Computed values

crystal  case  method  remark  result
α-cristobalite SiO2(101) at a coverage of 4.9 Cl nm⁻²  reaction BuSH → SBu* + H* (by S-H scission, opening one of the surface's Si-O bonds; BuSH = butanethiol), supercell area of 1.63 nm²  optB88-vdW//r2SCAN+rVV10  r2SCAN+rVV10 missed its lab check on barriers; a lower path may exist  activation barrier relative to the adsorbed state 2.07 eV; transition-state energy relative to the separated reactants 1.51 eV
Si(100)-(2×1):H with one H per dimer atom  etch step (*Si)2(*SiH)SnF + HF(g) → (*Si)2SnF2 + *SiH2 (HF breaking the Sn-Si dimer bond; Sn in place of the reacting Si atom), in-plane cell area of 1.18 nm²  HSE06-D3(BJ)//r2SCAN+rVV10 with a ωB97M-V cluster correction  r2SCAN+rVV10 missed its lab check on barriers  Ea (from the adsorbed state) 1.52 eV; transition-state energy relative to the separated reactants 0.96 eV; reverse barrier 1.48 eV
otherwise clean Si(001)-2×1, with its top three layers of Ge  reaction Cl* + H* → HCl(g) (recombinative desorption) at the two atoms of one dimer (Ge-Cl and Ge-H), surface supercell of 2.36 nm²  HSE06-D3(BJ)//r2SCAN+rVV10  r2SCAN+rVV10 missed its lab check on barriers  forward activation energy 1.91 eV; reverse activation barrier measured from the adsorbed final state 0.06 eV
β-Si3N4(0001) with 6.0 NH2 and 6.0 NH per nm²  reaction N-H* + InMe3 → N-InMe2* + CH4 (first ligand exchange), 1.50 nm² cell  r2SCAN+rVV10  this method missed its lab check on barriers  Ea from the adsorbed state 1.33 eV; transition-state energy relative to the separated reactants 0.25 eV; reverse activation barrier measured from the adsorbed final state 1.28 eV